Rh-site Ni (Ni_Rh) (13-fold site) in Al2MoRh3 [P4/mmm] (site fraction 1/12) was studied in r²SCAN, where its density of states within about 0.4 eV of the Fermi level equals 0.408 states/eV per atom.